DFT results

With r²SCAN, we obtain for monoclinic NiKCs₂O₃ (P2₁/m, no. 11) a magnetic moment per atom of 0.0 μB/atom.

Calculations on rhombohedral MgCaO₂ (R-3m, no. 166) with r²SCAN yield a magnetic moment per atom of 0.0 μB/atom.